Simulation summary

We ran CCSD(T)//ωB97X-D3(BJ) on gaseous AsCl2(OtBu) (name: (tert-butoxy)dichloroarsine) (remark: not checked against measurements) and found that its vertical ionization energy is 10.25 eV, its adiabatic electron affinity is 1.39 eV and its anion vertical detachment energy is 3.33 eV. When gaseous SeMe(NEt2) (name: (diethylamido)(methyl)selenium) is calculated with ωB97M-V//ωB97X-D3(BJ) (remark: not checked against measurements), the vertical ionization energy is 8.17 eV, the adiabatic electron affinity (the anion is in loosely held pieces) is 0.16 eV and the anion vertical detachment energy (the anion is in loosely held pieces) is 2.17 eV.